Crystal  Space group  Method  Result
Y₂MoO₇  P2₁2₁2  r2SCAN+rVV10  mass density 4.85 g/cm³; formation energy with respect to competing phases 53 meV/atom; crystal binding energy relative to isolated atoms 6.35 eV atom⁻¹
MnSnVO₆  P4₂nm  r2SCAN+U+rVV10  mass density 5.73 g/cm³; formation energy with respect to competing phases 55 meV/atom
AlSn₃Sb₃  P3m1  r2SCAN+rVV10  mass density 6.01 g/cm³; formation energy with respect to competing phases 12 meV/atom; crystal binding energy relative to isolated atoms 3.28 eV atom⁻¹; Fermi-level density of states 0.23 per eV per atom
CuMoO₂  R3̄m  r2SCAN+U  mass density 6.08 g/cm³; formation energy with respect to competing phases 99 meV/atom